Computed values

1. zinc-blende AlAs (F-43m), Be on Al's site next to interstitial H, charge 0, C3v symmetry, local vibrational mode: the highest of 5, mainly a stretch of As-H: r2SCAN proportion of the vibrational mode's kinetic energy localised on the hydrogen of the defect 0.99, tilt of the defect H atom's oscillation direction away from ⟨111⟩ 0 degrees
2. gallium(III) nitride (GaN), Fe$_\text{Ga}$–N$_\text{i}$ center, charge 0, Cs symmetry, local vibrational mode: the 4th highest of 4, mostly of atoms other than the defect's N, in a phonon gap: r2SCAN modal KE fraction (N neighbor, 1.32 Å from defect N) 0.68, proportion of the vibrational mode's kinetic energy localised on the nitrogen of the defect 0.10, kinetic energy fraction of the mode localized on a Ga neighbor at 1.86 Å from the defect N 0.09